Calculated properties

crystal; case; theory; remark; log₁₀ of the forward rate constant kf (s⁻¹) at 200 °C; log₁₀ of the forward rate constant kf (s⁻¹) at 300 °C; log₁₀ of the forward rate constant kf (s⁻¹) at 400 °C; decadic logarithm of the reactive sticking coefficient at 300 °C in the absence of blocking by the layer
the reaction SiCl4* → SiCl3* + Cl* on Ni/Si-terminated NiSi(111) precovered with 1.3 iPr-amd per nm²; 1.54 nm² cell, iPr-amd: N,N'-diisopropylacetamidinate; harmonic transition-state theory on r²SCAN+rVV10//rev-vdW-DF2; "the same calculation in rev-vdW-DF2 missed its lab check on clean surfaces' barriers; DFT didn't follow the whole path; may be too fast, as any rise to the separated fragments isn't counted"; 6.6; 7.5; 8.2; -4.4